First-principles data

LDA predicts that CuZnMg5Ca (C2/m) (remark: doubtful: it includes the strain energy of another functional's geometry) has an energy relative to the ordered Imm2 structure of 1.327 meV per atom.
vdW-DF-cx predicts that TiZrAs2Se2 (C2/c) (remark: doubtful: it includes the strain energy of another functional's geometry) has an energy relative to the ordered Imm2 structure of 2.690 meV per atom.
mBEEF gives Hg3S2Te (Cc) (P1 order) (remark: doubtful: it includes the strain energy of another functional's geometry) an energy relative to the ordered Imm2 structure of -1.743 meV per atom.
MACE-MPA-0 (machine-learned potential) gives Cu2GeTe3 (copper germanium telluride) (Cc) an energy relative to the ordered Imm2 structure of -0.943 meV per atom.
r2SCAN+D3(BJ) predicts that W2SSe3 (C2/m) has an energy relative to the ordered Imm2 structure of -0.259 meV per atom.
r²SCAN gives Zn2SnCd2Te5 (Cm) (Cm order with 53% unlike pairs) an energy relative to the ordered Imm2 structure of -0.164 meV per atom.
WC gives Ag2GeS3 (Cc) (remark: doubtful: it includes the strain energy of another functional's geometry) an energy relative to the ordered Imm2 structure of -14.56 meV per atom.
PET-OMat-S (machine-learned potential) gives VNbN2 (P-6m2) an energy relative to the ordered Imm2 structure of 17.77 meV per atom.